{"compound": "tetragonal GaBe2PN4", "space_group": "I-4", "system": "spin polarisation off", "method": "r²SCAN", "calculated bandgap energy [eV]": 4.44}
{"compound": "monoclinic OsCoSiP7", "space_group": "Pc", "method": "DD-r2SCANH with spin-orbit coupling", "calculated bandgap energy [eV]": 0.91}
{"compound": "orthorhombic Ag2LiSbS4", "space_group": "Pmn21", "method": "DD-RSH-CAM with spin-orbit coupling", "calculated bandgap energy [eV]": 2.26}
{"compound": "AgGa15O16F16", "space_group": "P2", "method": "HSE", "calculated bandgap energy [eV]": 2.32}